Within r2SCAN, for one domain at 0 K, zinc-blende MgSe in F-43m is found to have a size of the longitudinal piezoelectric coefficient d along c of 0.0 pC/N.